AlRh [Pm-3m], freestanding 1.05 nm thick membrane with (110) surface orientation, made, slab of 5 atomic layers, ordered H adlayer (8 atoms/nm²) on the top surface; PBEsol on rescaled r2SCAN geometries (remark: not checked against measurements); adsorption energy per H atom relative to ½ H2 (negative = bound, no ZPE) -0.61 eV